Computed values

According to rev-vdW-DF2//r²SCAN+rVV10, tricarbonyl(trimethylenemethane)ruthenium adsorbed on a full inhibitor layer of (3-aminopropyl)triethoxysilane (bound by APTES + H* → SiC7H18NO2* + C2H6O; 1.4 per nm²) on amorphous SiO2 with 4.1 OH per nm² (1.45 nm² cell) (remark: not checked against measurements; one patch of a glass that a learned potential made; the slab has a lower form) has a ΔE_ads for the molecularly adsorbed state (negative = stable) of -0.54 eV. At the rev-vdW-DF2//r²SCAN+rVV10 level, bis(cyclopentadienyl)dimethylhafnium adsorbed on a full inhibitor layer of acetic acid (bound by AcOH + NH2* → C2H3O2* + NH3; 4.3 per nm²), less one molecule per cell, on amorphous Si3N4 with 4.3 NH2 and 4.3 NH per nm² (1.16 nm² cell) (remark: not checked against measurements; one patch of a glass that a learned potential made; the slab has a lower form) shows a ΔE_ads for the molecularly adsorbed state (negative = stable) of -0.80 eV. At the rev-vdW-DF2//r²SCAN+rVV10 level, (cyclopentadienyl)tris(dimethylamido)hafnium adsorbed on a full inhibitor layer of trimethoxy(propyl)silane (bound by Si(nPr)(OMe)3 → SiC6H15O3* + ½ H2; 1.9 per nm²) on bare Ru(0001) slab (1.57 nm² cell) (remark: not checked against measurements) shows a ΔE_ads for the molecularly adsorbed state (negative = stable) of -0.66 eV. At the rev-vdW-DF2//r²SCAN+rVV10 level, trichloro(cyclopentadienyl)hafnium adsorbed on a full inhibitor layer of bis(dimethylamino)dimethylsilane (bound by SiMe2(NMe2)2 → SiC4H12N* + C2H6N*; 1.3 per nm²), less one molecule per cell, on bare W(110) (1.48 nm² cell) (remark: not checked against measurements; the inhibitors move aside, over an unknown barrier) shows a ΔE_ads for the molecularly adsorbed state (negative = stable) of -2.00 eV.